Crystal; Space group; Case; Method; Remark; Result; experimental value
CuBaN; C2/c; (0 0 1)-oriented surface; r²SCAN; -; specific surface energy 0.68 J m⁻²; -
Ti₂MnMgO₆; R3; -; the RPA on the spins' coupling (on r2SCAN+U's orbitals); too small to rank the orders; RPA energy difference ΔE = E(AFM) − E(FM) -4 meV per magnetic atom; -
Mg2PN3; Cmc21; -; DD-RSH-CAM; -; computed difference between the lowest direct and fundamental band gaps (E_dir − Eg) in DD-RSH-CAM 0.86 eV; -
GeAs4Te7; P-3m1; -; r2SCAN+D4; -; net spin moment 0.00 μ_B/atom; -
RuSr₃NaO₆; R3̄c; -; r²SCAN; -; "largest site-resolved magnetic moment 1.58 Bohr magnetons; saturation magnetic polarisation Js 0.00 T; energy gain of the FM state over the most stable alternative spin configuration -21 meV per magnetic atom"; -
SnZn₂Se₄; I4̄; -; r²SCAN; -; net spin moment 0.00 μ_B/atom; -
LaMg4Ni2; I4/mmm; double counting: fixed, bands: r2scan, kelvin: 600; r2SCAN+DMFT at 600 K with a fixed double counting, paramagnetic; -; "energy gap from paramagnetic DMFT 0.0 eV; DMFT quasiparticle mass enhancement m*/mb 1.21; Sommerfeld parameter γ per f.u. in dynamical mean-field theory (DMFT) 15.8 mJ/(mol K²); maximum persistent local magnetic moment along one axis in the paramagnetic state (DMFT) 0.10 Bohr magnetons; largest DMFT instantaneous on-site magnetic moment (z component) 0.94 Bohr magnetons"; -
Na2Sr(SO4)2; R-3m; -; r²SCAN; -; "shear modulus 16 GPa; E-modulus 44 GPa"; -
PdAs₂F₁₂; P1̄; -; PBEsol+DMFT at 600 K; -; magnetic-ion share of the DOS at whichever edge of that gap has the smaller share 87 %; -
GaFeMn; Pnma; (1 0 3)-oriented surface; r²SCAN; -; specific surface energy 1.66 J m⁻²; -
Zn₂TeSe; P4̄m2; -; HSE06; -; computed band gap Eg 1.94 eV; ZnSe0.5Te0.5 (alloy, F-43m): band gap 2.3 eV
Sr2Sn3O8; P63mc; -; HSE06; -; computed band gap Eg 3.65 eV; -
BaAs₂; Pc; -; HSE06; -; computed smallest direct band-gap energy Eg,dir 0.93 eV; -
Ga₂Cu₁₃; C2/m; (0 0 1)-oriented surface; r²SCAN; -; E_vac − EF 4.52 eV; -
Rb2Th2Te5; Cmce; -; r2SCAN+rVV10; -; computed smallest direct band-gap energy Eg,dir 0.51 eV; -
ScCoSi; Pnma; -; LDA; -; E_form -0.95 eV atom⁻¹; -
SnAu₂Na₃; Fmm2; (0 0 1)-oriented surface; r²SCAN; -; specific surface energy 0.44 J m⁻²; -
Ti₂Fe₄O₉; Cc; (1 0 0)-oriented surface; r²SCAN; -; specific surface energy 1.18 J m⁻²; -
Cd₂Si₂AsP₃; C2; -; r²SCAN; -; "shear modulus 40 GPa; E-modulus 103.5 GPa"; -
B20 RhSi; P213; -; r²SCAN; -; "shear modulus 95 GPa; E-modulus 253 GPa"; -
Ti5ON4; Immm; -; r²SCAN; -; "theoretical density 5.42 g/cm³; energy relative to the most stable decomposition products 35 meV/atom; cohesion energy 6.62 eV atom⁻¹; density of states at the Fermi energy 0.50 per eV per atom"; -
FeCuPb₂Ba₂O₆; Pnc2; transition: Néel; r2SCAN+U linear response; -; "mean-field T_N from linear-response exchange constants 563 K; Weiss temperature from linear-response exchange parameters -516 K; spin-wave bandwidth (linear response) 62 meV; spin-wave speed c from linear-response exchange parameters 27.1 km s⁻¹"; -
Al₂MgS₄; I4̄; (1 0 3)-oriented surface; r²SCAN; -; specific surface energy 0.81 J m⁻²; -
CdY₃N; Imma; -; the RPA on formation and cohesion (on r2SCAN's orbitals); -; "RPA cohesive energy 4.68 eV atom⁻¹; energy of formation from the elements within the RPA -0.961 eV atom⁻¹"; -